Mn3Rh [Pm-3m] was studied in HSE12 (remark: doubtful: a missing or small moment may come from starting with too little spin, or none), where its volume per atom equals 11.3 A^3/atom.

Within GFN1-xTB (tight binding), GeSi8C [R3m] ((10-10) in-plane biaxial strain of +0.5%) is found to have a volume per atom of 20.0 A^3/atom.